Compound; Space group; Method; Result
rhombohedral ordered Rb1.5Na1.5As; R-3m; PBEsol; "C44 7.03 GPa; max. Γ phonon freq. (computed cell) 272.2 cm^-1; VRH Poisson's ratio 0.318; longitudinal wave speed cL in a polycrystal 2.669 km/s; polycrystalline shear wave velocity 1.377 km/s; θD^el 138.5 K"
triclinic AgZn3InO5; P1; r2SCAN; lowest ω_opt(Γ) (< 0 if imaginary) 47.24 cm^-1